- S out-diffusion at the Si/Ti-terminated TiSi(210) surface, axes b < c < a, 1.0 S atoms/nm², from its most stable site 2.15 to 4.3 Å deep to that up to 2.15 Å deep: BEEF-vdW on rescaled rev-vdW-DF2 geometries (remark: not checked against measurements; metastable, as a structure with a displaced host atom lies over 1 eV lower; the saddle leads to a state with a displaced host atom; not the effective barrier, as the route passes a lower minimum that would trap the atom) energy of the saddle point relative to the starting site (without zero-point energy) 0.63 eV
- P diffusion into the stepped Ir(211) surface, 1.4 P atoms/nm², from its most stable site up to 2.15 Å deep to that 2.15 to 4.3 Å deep: rev-vdW-DF2 (remark: not checked against measurements; a host atom moved far off its site; metastable, as a structure with a displaced host atom lies lower; the saddle leads to a state with a displaced host atom; not the effective barrier, as the route passes a lower minimum that would trap the atom) energy of the saddle point relative to the starting site (without zero-point energy) 2.95 eV
- F diffusion into the stepped Rh(211) surface, 1.4 F atoms/nm², from its most stable site up to 2.15 Å deep to that 2.15 to 4.3 Å deep: rev-vdW-DF2 (remark: not checked against measurements; a host atom moved far off its site; the saddle leads to a state with a displaced host atom; not the effective barrier, as the route passes a lower minimum that would trap the atom) energy of the saddle point relative to the starting site (without zero-point energy) 1.56 eV
- out-diffusion of O at the tetragonal MoSi2(112) surface with Si termination, the most weakly bound atom of an adsorbed layer of 9.7 O atoms/nm² (8 per cell), with the others left on the surface, from its most stable site 2.15 to 4.3 Å deep to that up to 2.15 Å deep: r2SCAN+rVV10 on rescaled rev-vdW-DF2 geometries (remark: not checked against measurements; the layer reconstructs the surface, and other reconstructions may be lower; a lower minimum on the inner side makes the barrier from there higher; not the effective barrier, as the route passes a lower minimum that would trap the atom) energy of the saddle point relative to the starting site (without zero-point energy) 0.45 eV